Calculated properties

- fifth transition state in the aqueous cleavage of the Si-N bond of Si(SiH3)2(NH2)-NHSiH3 (a cluster model of silicon-rich nitride) by water (helped by H3PO4), 3 further explicit waters, etchant at 1 mol/L, associative path; at this point: Si-O breaks: ωB97M-V/SMD//B3LYP-D4 Si-N Wiberg bond order (bond to the leaving group) 0.46, intrinsic atomic orbital charge on the central Si 0.99 e, intrinsic atomic orbital charge on the leaving N -0.92 e